First-principles data

Q: What does GGA-PBEsol give for InAlN₂ (R3̄m)?
A: The density is 6.762 g/cm³, the mean distance to the nearest neighbour is 2.139 Å, the lattice constant a is 3.076 Å, the lattice constant c is 15.27 Å and the mean distance from the In site to its 6 nearest neighbours is 2.288 Å.

Task: estimate the GGA-PBE result for Ag₂Au (R3̄m).
Answer: resistivity times mean free path, ρλ (in the basal plane) 8.210 10⁻¹⁶ Ω m² and resistivity times mean free path, ρλ (along c) 11.12 10⁻¹⁶ Ω m²

Measurements on unstrained PbSe (Fm-3m) find a = 6.15 Å (300 K). Measurements on unstrained PbSe (NaCl type, Fm-3m) find a density of 8.274 g/cm³ (300 K).
Task: estimate the GGA-PBEsol result for rock-salt PbSe (Fm-3m) (-1.5% biaxial strain in the (111) plane).
Answer: lattice constant a 6.068 Å, density 8.514 g/cm³, mean distance to the nearest neighbour 3.034 Å, shortest distance from Pb to its first shell of neighbours 3.034 Å, longest distance from Pb to its first shell of neighbours 3.034 Å and strain normal to the (111) plane 1.669 %

Task: estimate the AM05 result for K₂HI (P4/mmm) (remark: doubtful: the cell and its end members may not have kept one structure).
Answer: energy of mixing from KI and KH in the Fm-3m structure 117.7 meV/atom

Task: estimate the revTPSS result for MgCuO2 (R3m).
Answer: density of states within about 0.2 eV of the Fermi level 0.726 states/eV per atom and mean Fermi velocity 1.923 10⁵ m/s

Task: estimate the revTPSS result for In₄P₃Sb (I4̄2m).
Answer: hole mass (harmonic mean over directions) 0.082 m_e

Task: estimate the PET-OMAD-S (machine-learned potential) result for half-Heusler YNiBi.
Answer: bulk modulus 87 GPa

Task: estimate the GGA-PBEsol result for HfZrBSi (P4/mmm).
Answer: formation energy -0.4 eV/atom